Calculated properties

- La2Ni2In (#127), r2SCAN-optimized geometry: PBEsol + Boltzmann transport with a constant relaxation time (remark: the same calculation in r2SCAN missed its lab check on Hall coefficients for a constant mean free path; the mean Hall coefficient's sign depends on the scattering that is assumed) ordinary weak-field Hall coefficient at 295 K (negative if electron-like) (field along a) -0.640 ×10⁻¹⁰ m³/C, ordinary weak-field Hall coefficient at 295 K (negative if electron-like) (field along c) -0.868 ×10⁻¹⁰ m³/C, ordinary weak-field Hall coefficient at 295 K (negative if electron-like) (averaged over directions) -0.716 ×10⁻¹⁰ m³/C
- wurtzite AlN with Sc on 16.7% of the cation sites, (0001) film at -1% biaxial strain, one quasi-random Al40Sc8N48 cell: GGA-PBEsol (remark: not checked against measurements) lattice constant a 3.155 Å, lattice constant c 5.043 Å
- monoclinic HfO2, Tc-for-Hf substitution, μ_tot(q = 0) = 3 μB, μ_tot(q = -1) = 2 μB: HISS (remark: from an extrapolated curve; such barriers missed their lab check, and real ones can be far lower) classical capture barrier from the configuration-coordinate curves (electron capture at charge 0) 0.49 eV
- pristine molybdenum (110) substrate, surface Mo atom (bonded to 10 Mo, and to C of the adsorbate; level with the adsorbate-free surface's top heavy atom; one of 3 alike) beside the adsorbed product of the step ZnEt* → Zn* + Et* (earlier: ZnEt2 dissociates at its bond to Et), surface coverage 0.89 nm⁻²: r2SCAN ΔSCF on r2SCAN+rVV10 geometries (remark: its lab check passed, but had no case like this; the product may have lower forms) core-level Mo 3d5/2 binding energy (from the Fermi level, calibrated to one measured line) 227.74 eV, core-level Mo 3d5/2 binding-energy shift (relative to the substrate's own line) -0.16 eV, initial-state part of the Mo 3d5/2 shift (relative to the substrate's own line) -0.01 eV, final-state (screening) part of the Mo 3d5/2 shift (relative to the substrate's own line) -0.15 eV